DFT results

- HexSH adsorbed on 4H-SiC(0001), with one OH on each top Si atom, molecular adsorbate, areal density 0.56 nm⁻²: r2SCAN+rVV10 (remark: not checked against measurements; an idealized termination) ΔE<sub>ads</sub> (negative means binding) -0.62 eV
- AlCl/Ir(111) adsorption system: r2SCAN+rVV10//rev-vdW-DF2 (remark: the same calculation in rev-vdW-DF2 missed its lab check) binding energy to the surface (negative if bound) -4.18 eV, formation energy (reference species: Al(s), HCl(g), H<sub>2</sub>(g)) -3.42 eV
- Pt(MeCp)Me3 adsorbed on amorphous Si3N4 with 4.3 NH2 and 4.3 NH per nm², molecular adsorbate, areal density 0.86 nm⁻²: HSE06-D3//r2SCAN+rVV10 (remark: not checked against measurements; one small patch, and a learned potential made the glass; the surface is metastable, as it has a lower form) ΔE<sub>ads</sub> (negative means binding) -0.92 eV
- NH<sub>3</sub> adsorbed on the (110) facet of Mo<sub>5</sub>Si<sub>3</sub> with Si as the terminating layer: rev-vdW-DF2 (remark: this method missed its lab check) binding energy to the surface (negative if bound) -0.92 eV
- H<sub>2</sub> on Mo(321) with 10.8 preadsorbed O atoms per nm², A = 1.11 nm²: rev-vdW-DF2 (remark: this method missed its lab check on clean surfaces) binding energy to the surface (negative if bound) -0.37 eV
- Zr(NMe2)4 adsorbed on a free monolayer of MoS2, molecular adsorbate, areal density 0.72 nm⁻²: ωB97M-V//r2SCAN+rVV10 (remark: not checked against measurements) ΔE<sub>ads</sub> (negative means binding) -0.94 eV
- HI adsorption complex on fully NH-terminated TiN(111), the NH sitting in the following N layer positions, molecular adsorbate, areal density 1.08 nm⁻²: vdW-DF2 (remark: not checked against measurements; an idealized termination; at best metastable, as a reacted form is lower in r2SCAN+rVV10) ΔE<sub>ads</sub> (negative means binding) -0.25 eV
- Pt(MeCp)Me3 adsorbed on hydroxylated wurtzite ZnO(10-10), with 3.0 terminal OH, 3.0 bridging OH and 3.0 H2O per nm², molecular adsorbate, areal density 0.75 nm⁻²: rev-vdW-DF2//r2SCAN+rVV10 (remark: not checked against measurements) ΔE<sub>ads</sub> (negative means binding) -0.54 eV